Simulation summary

[HSE06] Al_N in an amorphous-HfO2 stack with TiN(001) electrodes on both sides, 2.6 Å from the electrode's outer plane at interface 1, at a site bonded to 5 Ti, 8.6×10¹³ per cm² (remark: one site in one model; the defect moves or rebonds away from this site; includes a wider rearrangement of the stack; a hybrid's energy for a metal is a doubtful reference; not checked against measurements): formation energy at the electrode's Fermi level (against fcc Al and N2 molecules) = 3.14 eV
[PBEsol] V_O in a TiN(001)/m-ZrO2(010)/TiN(001) stack, 2.0 Å from the electrode's outer plane at interface 1, at a site bonded to 1 Ti + 2 Zr, 9.2×10¹³ per cm² (remark: one site in one model; not checked against measurements): ΔEf at the gate-electrode Fermi level, O2 molecules as reference = 5.85 eV, gettering energy of this site's O at pre-existing N vacancies in the electrode (negative = favorable) = 1.60 eV, O transfer energy from this site to the nearer interface (negative = favourable) = 0.80 eV
[r²SCAN] V_O in the m-HfO2(010)/W(110) stack (two W(110) electrodes, O excess of 5.6 nm⁻²), 1.9 Å from the electrode's outer plane at interface 2, at a site bonded to 2 Hf + 1 W, 9.4×10¹³ per cm² (remark: one site in one model; not checked against measurements): ΔEf at the gate-electrode Fermi level, O2 molecules as reference = 4.68 eV, energy cost of moving oxygen from this site to an interstitial site deep in the electrode (negative when favourable) = 4.85 eV, O transfer energy from this site to the nearer interface (negative = favourable) = 0.81 eV
[HSE06] Zr-site Si in TiN(111)/o-phase Hf0.5Zr0.5O2/TiN(111), 2.1 Å from the electrode's outer plane at interface 1, at a site bonded to 6 O, 6.3×10¹³ per cm² (remark: one site in one model; the defect moves or rebonds away from this site; includes another atom's leaving its site; includes a wider rearrangement of the stack; run without spin; a hybrid's energy for a metal is a doubtful reference; not checked against measurements): ΔEf at EF = EF(electrode), w.r.t. Si and hcp-Zr = 0.71 eV